DFT results

formula & space group & case & functional & remark & result & measured \\
\hline
tantalum monoarsenide & I4_1md, no. 109 & +1% biaxial strain in the (001) plane, other dimensions held & GGA-PBEsol & - & energy difference ΔE with respect to the unstrained lattice 4.692 meV atom⁻¹; average of the two in-plane principal stresses (tension taken as positive) 4.450 GPa & - \\
HfMoN2 & P-6m2, no. 187 & - & PET-OMAD-S (machine-learned potential) & - & B0 289 GPa & - \\
rock salt zirconium mononitride & Fm-3m, no. 225 & - & WC & - & DOS near EF (about ±0.2 eV) 0.327 states/eV per atom & - \\
NiPtSi2Ti2 & Pmn2_1, no. 31 & +1.5% biaxial strain in the (010) plane & SCAN & - & DOS near EF (about ±0.4 eV) 0.431 states/eV per atom; energy difference ΔE with respect to the unstrained lattice 6.659 meV atom⁻¹; average of the two in-plane principal stresses (tension taken as positive) 5.510 GPa & - \\
B4Si & R-3m & - & GGA-PBEsol & - & ΔEf 0.24 eV/atom & formation enthalpy -86.56 kJ/mol, or -0.1794 eV/atom (298 K) \\
Y3Ni6Si2 & Im-3m & +1.2% uniaxial strain along [111] & GGA-PBE & - & lattice parameter a 8.810 Å; crystal density 6.558 g cm⁻³; mean nearest-neighbour (NN) spacing 2.521 Å; min. Si–1NN distance 2.403 Å; maximum first-shell bond length around silicon 2.426 Å & - \\
O5TaV & I4mm, no. 107 & - & GGA-PBE & doubtful: it includes the strain energy of another functional's geometry & ΔEf -2.43 eV/atom & - \\
Ga3Sb2As & I-4m2 & - & DFT-LDA & - & ΔEf -0.18 eV/atom & - \\